1. MoSeTe (#8): vdW-DF (remark: doubtful: it includes the strain energy of another functional's geometry) formation energy -0.25 eV per atom
2. Th2CoAu3 (P-6m2): PET-OMat-S (machine-learned potential) (remark: doubtful: the cell and its end members may not have kept one structure) energy of mixing from ThAu2 and ThCo2 in the P6/mmm structure 128.4 meV/atom
3. Ta3Ge5Si (C2), (001) surface, 13.4 Å film: PBEsol calculated band gap 0.00 eV
4. Ta2O5 (Cmmm), (110) surface, 3.7 Å film: PBEsol electron affinity 3.96 eV [experiment: Ta2O5 (phase not stated): electron affinity = 3.3 eV]